Crystal & Symmetry & Method & Remark & Energy of mixing from AgIn2Sn2 and CuIn2Sn2 in the Fmm2 structure [meV/atom] \\
\hline
CuAgIn4Sn4 & Amm2 & LDA & doubtful: it includes the strain energy of another functional's geometry & 11.09 \\